Simulation summary

crystal  space group  method  remark  result
Zn8Te7Se  P-42m, No. 111  HSE06  -  calculated energy gap including spin-orbit interaction 1.92 eV
L10 NiPt(101) surface  P4/mmm, No. 123  r2SCAN  -  work function Φ 5.0 eV
HgPt2S3  P-3m1  r2SCAN  without scattering by electrons; metallic, and in good metals electrons carry most of the heat; the lattice part leaves out scattering by electrons, so may be too high  a-axis lattice thermal conductivity at 300 K (r2SCAN, phonon BTE) 4.10 W/(m K); lattice thermal conductivity along the b axis at 300 K (BTE, r2SCAN) 4.10 W/(m K); r2SCAN BTE lattice thermal conductivity along c at 300 K 1.43 W/(m K); lattice contribution to the thermal conductivity at 300 K (directional average, single isotope per element, r2SCAN + BTE) 3.24 W/(m K); largest eigenvalue of κ_lat (r2SCAN, phonon BTE, T = 300 K) 4.10 W/(m K)
Zr4CoGa3  Pmm2, No. 25  r2SCAN  -  formation enthalpy -0.6 eV/atom
GeSi2O6  C2, No. 5  HSE06  -  formation enthalpy -2.5 eV/atom
In2TeSe  R3m, No. 160  HSE06  -  calculated band gap 0.8 eV
SrGdBi  P4/nmm, No. 129  r2SCAN+rVV10  the magnetic order is undecided  largest atom-resolved magnetic moment 7.76 Bohr magnetons; magnetisation μ_0M 0.97 T; spin polarization ratio at the Fermi energy (absolute value) 17 %; energy of the lowest non-ferromagnetic order relative to the ferromagnetic state 3 meV per magnetic atom
Zr9TiIn2  P4/mmm, No. 123  r2SCAN  -  bulk modulus B_0 99 GPa
LaHg2(11-22) surface  P6/mmm, No. 191  r2SCAN  -  surface energy per unit area 0.8 J/m²
Ag2HgGeTeSe3(101) surface  P1, No. 1  r2SCAN+rVV10  -  surface energy per unit area 0.3 J/m²
PdIr2F9  P321, No. 150  r2SCAN  -  largest atom-resolved magnetic moment 1.33 Bohr magnetons; magnetisation μ_0M 0.21 T; energy of the lowest non-ferromagnetic order relative to the ferromagnetic state 6 meV per magnetic atom
Pb3ZnNb2O9  Cm  r2SCAN  -  density ρ 8.25 g/cm^3; decomposition energy ΔE_d (compound minus competing phases) 32 meV/atom; cohesive energy per atom 5.31 eV/atom
Ti2SnO6  P42/mnm, No. 136  HSE06  -  calculated E_g^dir 3.27 eV; calculated energy gap including spin-orbit interaction 3.27 eV
orthorhombic PrScO3(001) surface  -  r2SCAN  -  surface energy per unit area 1.5 J/m²
MgCd2Te3  Cc, No. 9  a fit to the RPA's screening (on r2SCAN's bands)  -  screening parameter μ 1.12 Å⁻¹
BaZnCl4  Pbcn, No. 60  r2SCAN  -  largest eigenvalue of κ_lat (r2SCAN, phonon BTE, T = 300 K) 0.94 W/(m K)